Simulation summary

Formula	Space group	System	Functional	Remark	Result
monoclinic Ga2O3	-	pair made of a silicon atom occupying a gallium lattice site and a nitrogen atom occupying an oxygen lattice site, charge 0, at a 4-fold site of O and a 4-fold site of Ga, Cs symmetry, local vibrational mode: the highest of 4, shared by the defect's N and Si	DFT-r2SCAN	its lab check passed, but had no case like this	²⁸Si→³⁰Si isotope shift of the harmonic frequency for the defect's Si atom -6.8 1/cm; harmonic ¹⁴N → ¹⁵N isotope shift for the defect N atom -20.4 1/cm
wurtzite GaN	-	pair made of a boron atom occupying a gallium lattice site and an arsenic atom occupying a nitrogen lattice site, charge +4, C1 symmetry, local vibrational mode: the 4th highest of 5 found about its light atoms, in a phonon gap	DFT-r2SCAN	its lab check passed, but had no case like this; further local modes may be missing	¹¹B→¹⁰B isotope shift of the harmonic frequency for the defect's B atom 5.5 1/cm; ν_harm(¹⁵N) − ν_harm(¹⁴N) for substitution of one N at a distance of 1.47 Å from the defect B -6.7 1/cm
rutile GeO2	P4_2/mnm	pair made of a nitrogen atom occupying an oxygen lattice site and an aluminum atom occupying a germanium lattice site, charge +4, C1 symmetry, local vibrational mode: the 2nd highest of 4 found about its light atoms, an asymmetric O-N-O stretch	DFT-r2SCAN	its lab check passed, but had no case like this; the defect has a further local mode, which wasn't calculated; further local modes may be missing	harmonic ¹⁴N → ¹⁵N isotope shift for the defect N atom -25.1 1/cm; change in harmonic vibrational frequency on ¹⁸O labelling of one ¹⁶O lying 1.27 Å from the N of the defect -15.8 1/cm
3C-SiC	-	pair made of a phosphorus atom occupying a silicon lattice site and a carbon antisite on the silicon site, 3C polytype, charge +1, Cs symmetry, local vibrational mode: the 4th highest of 6, mostly of atoms other than the defect's C and P, in a phonon gap	DFT-r2SCAN	its lab check passed, but had no case like this	isotopic shift Δω in the harmonic approximation (¹³C relative to ¹²C at a site 1.84 Å from the P of the defect) -12.6 1/cm
diamond-cubic Ge	-	pair made of interstitial lithium and substitutional aluminum, at the measured lattice, charge 0, C3v symmetry, local vibrational mode: the 3rd highest of 4, 2-fold degenerate	DFT-r2SCAN	-	Δω_harm (⁷Li → ⁶Li at the defect) 0.8 1/cm
c-BN	-	pair made of interstitial hydrogen and a beryllium atom occupying a boron lattice site, charge 0, Cs symmetry, local vibrational mode: the highest of 2, mainly a stretch of N-H	DFT-r2SCAN	rough, as the stretch pulls hard on its neighbours	harmonic frequency shift on replacing the defect's hydrogen with deuterium -889.5 1/cm; ratio of harmonic wavenumbers before and after replacing the H atom in the defect with deuterium 1.368; ν_harm(¹⁵N) − ν_harm(¹⁴N) for substitution of one N at a distance of 1.02 Å from the defect H -6.5 1/cm
MgO	Fm-3m	pair made of a vacant magnesium site and a boron atom occupying a magnesium lattice site, charge -1, Cs symmetry, local vibrational mode: the 3rd highest of 4, mainly a stretch of O-B	DFT-r2SCAN	its lab check passed, but had no case like this	¹¹B→¹⁰B isotope shift of the harmonic frequency for the defect's B atom 4.5 1/cm
cubic BAs	-	pair made of interstitial hydrogen and a silicon atom occupying an arsenic lattice site, charge 0, Cs symmetry, local vibrational mode: the 3rd highest of 9	DFT-r2SCAN	-	²⁸Si→³⁰Si isotope shift of the harmonic frequency for the defect's Si atom -5.2 1/cm
zinc-blende GaAs	F-43m	pair made of a silicon atom occupying an arsenic lattice site and an oxygen atom occupying an arsenic lattice site, charge 0, Cs symmetry, local vibrational mode: the 2nd highest of 6	DFT-r2SCAN	-	²⁸Si→³⁰Si isotope shift of the harmonic frequency for the defect's Si atom -10.8 1/cm
HfSiO4	I41/amd	P on Si's site next to Ti on Hf's site, charge -1, Cs symmetry, local vibrational mode: the only one, mainly a stretch of O-P	DFT-r2SCAN	its lab check passed, but had no case like this; may lie within the host's longitudinal optical band	change in harmonic vibrational frequency on ¹⁸O labelling of one ¹⁶O lying 1.51 Å from the P of the defect -30.2 1/cm
ferroelectric orthorhombic HfO2	-	pair made of a nitrogen atom occupying an oxygen lattice site and a carbon atom occupying an oxygen lattice site, charge 0, at a 4-fold site of O, C1 symmetry, local vibrational mode: the only one, mainly a stretch of N-C	DFT-r2SCAN	its lab check passed, but had no case like this	harmonic ¹⁴N → ¹⁵N isotope shift for the defect N atom -13.7 1/cm; ¹²C→¹³C isotope shift of the harmonic frequency for the defect's C atom -21.5 1/cm
cubic Y2O3	Ia-3	pair made of a silicon atom occupying an yttrium lattice site and a germanium atom occupying an yttrium lattice site, charge 0, C1 symmetry, local vibrational mode: the 4th highest of 4, mainly a stretch of O-Si	DFT-r2SCAN	its lab check passed, but had no case like this	²⁸Si→³⁰Si isotope shift of the harmonic frequency for the defect's Si atom -5.6 1/cm; change in harmonic vibrational frequency on ¹⁸O labelling of one ¹⁶O lying 1.69 Å from the Si of the defect -21.4 1/cm